Simulation summary

Crystal; Symmetry; System; Method; Result
CdHg₂Te₃; #25; -; r²SCAN+D4; theoretical HOMO-LUMO gap 0.032 eV
ordered GaAs₀.₅Sb₀.₅; #8; Ga-site Pb (site 4 of 8), 1 in 24; HSE06 hybrid DFT; theoretical HOMO-LUMO gap 0.000 eV
Sr₂GeTe₄; #40; Te-site P (site 3 of 3), 1 in 16; GGA-PBEsol; theoretical HOMO-LUMO gap 0.000 eV
HgZn₂SSe₂; #156; -; GGA-PBEsol; theoretical HOMO-LUMO gap 0.025 eV
Ga₅Al₂Sb₇; #1; neutral Sb vacancy (site 1 of 4), 28-atom cell; HSE06 hybrid DFT; theoretical HOMO-LUMO gap 0.000 eV
In₂PBi; #122; -; HSE06 hybrid DFT; theoretical HOMO-LUMO gap 0.000 eV
MoZnInF₆; #149; neutral Cu interstitial, 27-atom cell; HSE06 hybrid DFT; "theoretical HOMO-LUMO gap 0.878 eV; net μ_spin per cell 10 μ_B; highest spin magnetic moment among all atomic sites 2.622 μ_B"
wurtzite indium antimonide; #186; In-site Te, 25% Te; HSE06 hybrid DFT; theoretical HOMO-LUMO gap 0.000 eV